orthorhombic VNbO5 (Pmc2_1)
functional: vdW-DF2
remark: doubtful: it relaxed to a cell whose proportions differ from the given one's by over 8%
electron effective mass: 1.28 electron masses

rock-salt CaTe (110), 8.9 Å film
functional: PBEsol
ionization energy: 4.43 eV

trigonal InGaAsSb (11-20) (P3m1), 6.4 Å film
functional: AM05
electron affinity: 4.34 eV

rhombohedral Al5PAs3Sb (R3m), neutral missing Al atom (next to 4 As), 40-atom cell
functional: LDA
remark: doubtful: the moment doesn't fit the electron count, so bands are partly filled on this k-mesh
computed widest gap near the Fermi level: 0.449 eV
computed gap between filled and empty levels: 0.000 eV